| formula | space group | case | theory | result |
|---|---|---|---|---|
| GaAl4P5 | Imm2 | -1% uniaxial strain along [010] | PBE+D3(BJ) | hole effective mass mh* harmonically averaged over directions 0.326 mₑ |
| HfZr3S8 | P1 | -0.8% uniaxial strain along [100] | PBE | longest Zr–neighbour distance in the first coordination sphere 2.721 Å; mean transverse strain ε_trans 0.168 % |